formula  case  theory  minimum Ag-Mo distance [angstrom]  shortest Ag-Ag contact [angstrom]  Bader charge on the silver solute [e]  normal expansion relative to the clean grain boundary [angstrom]
Ag at the Σ5 symmetric tilt GB in bcc Mo with boundary plane (310) and tilt axis [001]  substituting for Mo, 6.37 solute atoms per nm²  DFT-r2SCAN  2.73  3.15  -0.48  0.11